{"formula": "OsO₄-adsorbed α-cristobalite SiO₂ (101) surface, 4.9 single silanol groups/nm²", "case": "non-dissociative adsorption, θ = 0.61 nm⁻²", "xc": "rev-vdW-DF2//r²SCAN+rVV10", "remark": "the same calculation in r2SCAN+rVV10 missed its lab check", "Ead (negative values indicate attraction to the surface) [eV]": -0.34}
{"formula": "SiMe3Cl adsorbed on β-Si3N4(0001) with 6.0 F and 6.0 NH per nm²", "case": "non-dissociative adsorption, θ = 0.67 nm⁻²", "xc": "r²SCAN+rVV10", "remark": "not checked against measurements", "Ead (negative values indicate attraction to the surface) [eV]": -0.46}
{"formula": "EtCpH* on Ru(101̄5)", "case": "EtCpH: 1-ethylcyclopentadiene", "xc": "r²SCAN+rVV10//rev-vdW-DF2", "remark": "the same calculation in rev-vdW-DF2 missed its lab check", "adsorption energy, with more negative values meaning stronger binding [eV]": -3.46, "formation energy with CH₄(g) and H₂(g) as reference states [eV]": 4.57}
{"formula": "SF4 adsorbed on Si(111), with one H on each top Si atom", "case": "coverage 0.87 per nm², intact", "xc": "ωB97M-V//r²SCAN+rVV10", "remark": "not checked against measurements", "Ead (negative values indicate attraction to the surface) [eV]": -0.21}
{"formula": "SiH4 adsorbed on bare α-Al2O3(1-102)", "case": "coverage 0.82 per nm², intact", "xc": "RPBE-D3//r²SCAN+rVV10", "remark": "not checked against measurements", "Ead (negative values indicate attraction to the surface) [eV]": -0.62}
{"formula": "BCl₃ on clean Si₀.₅Ge₀.₅(100)-p(2×2) with buckled dimers", "case": "non-dissociative adsorption, θ = 0.82 nm⁻²", "xc": "HSE06-D3//r²SCAN+rVV10", "remark": "the same calculation in r2SCAN+rVV10 missed its lab check; one random arrangement of the alloy; at best metastable, as a reacted form is lower in r2SCAN+rVV10", "Ead (negative values indicate attraction to the surface) [eV]": -0.57}
{"formula": "hexafluorobutadiene adsorbed on amorphous HfO2 with 6.7 OH per nm²", "case": "non-dissociative adsorption, θ = 0.84 nm⁻²", "xc": "rev-vdW-DF2//r²SCAN+rVV10", "remark": "not checked against measurements; one small patch, and a learned potential made the glass", "Ead (negative values indicate attraction to the surface) [eV]": -0.56}
{"formula": "atomic Cl adsorbate on the Si termination of CoSi₂(111) after preadsorption of CH₂CHCH₂ to a surface density of 6.3 per nm²", "case": "surface cell area 1.12 nm²", "xc": "optB88-vdW//rev-vdW-DF2", "remark": "the same calculation in rev-vdW-DF2 missed its lab check on clean surfaces; the surface itself rearranges; the layer rearranges into a higher form than its reference, and a lower one may exist; the search may have missed a lower arrangement of the layer", "adsorption energy, with more negative values meaning stronger binding [eV]": -3.34, "adsorption energy penalty vs. the clean surface (positive = weaker binding) [eV]": -0.18}
{"formula": "adsorbed CH₃CHNCH₃ on Al/Sc-terminated Al₃Sc(111)", "xc": "rev-vdW-DF2", "remark": "this method missed its lab check", "adsorption energy, with more negative values meaning stronger binding [eV]": -1.78, "energy of formation from CH₄(g), NH₃(g) and H₂(g) [eV]": 1.68}
{"formula": "MoH2Cp2 adsorbed on Mo(110) precovered with 4.6 NH per nm²", "case": "surface cell area 1.75 nm²", "xc": "r²SCAN+rVV10//rev-vdW-DF2", "remark": "the same calculation in rev-vdW-DF2 missed its lab check on clean surfaces", "adsorption energy, with more negative values meaning stronger binding [eV]": -4.20}
{"formula": "SiCl₂ adsorbed on the clean Cu(111) surface", "case": "non-dissociative adsorption, θ = 1.14 nm⁻²", "xc": "rev-vdW-DF2", "remark": "the same calculation in r2SCAN+rVV10 missed its lab check; at best metastable, as a reacted form is lower in r2SCAN+rVV10", "Ead (negative values indicate attraction to the surface) [eV]": -1.88}
{"formula": "clean p(2×2) Ge(100) with tilted (buckled) surface dimers and adsorbed CH₃", "case": "non-dissociative adsorption, θ = 0.78 nm⁻²", "xc": "r²SCAN+rVV10", "remark": "this method missed its lab check", "Ead (negative values indicate attraction to the surface) [eV]": -2.44}